Calculated properties

| crystal | symmetry | case | theory | remark | ordinary weak-field Hall coefficient at 295 K (negative if electron-like) [×10⁻¹⁰ m³/C] |
|---|---|---|---|---|---|
| rubidium (Rb) | Im-3m | after r2SCAN structural relaxation | HSE06 + Boltzmann transport with a constant mean free path | the same calculation in r2SCAN missed its lab check | -5.92 |